| compound | symmetry | theory | remark | enthalpy of formation [eV atom⁻¹] |
|---|---|---|---|---|
| Ag₂In₂PdSc | I4/mmm | vdW-DF-cx | doubtful: it includes the strain energy of another functional's geometry | -0.33 |
| Sc2RuIn | P4/mmm | AM05 | doubtful: it includes the strain energy of another functional's geometry | -0.59 |
| wurtz-stannite Ag₂CdS₄Si | - | r2SCAN | - | -0.58 |
| PbPd₂ | Pnma | PBEsol | - | -0.24 |
| As₄BiSb₃Sc₄Y₄ | R3m | SCAN+rVV10 | doubtful: it includes the strain energy of another functional's geometry | -1.36 |
| InO₁₄Sc₃Si₄ | R3̄m | SevenNet-0 (machine-learned potential) | - | -2.87 |
| laurionite-type HIOPb | - | r2SCAN | - | -1.11 |
| FeKO₄RbTl | I4̄ | r2SCAN | not the ground state | -1.42 |